DFT results

We ran r2SCAN+rVV10 on the etch step *In + *OH + HCl(g) + H2O(g) → *In-Cl + H2O(g) + H2O(g) (HCl turning OH into H2O, with H2O as the proton's relay) on hydroxylated bixbyite In2O3(111), with 3.4 bridging OH per nm² (1.78 nm² cell) and found that its d(In–Cl) of the new bond in the product is 2.63 Å.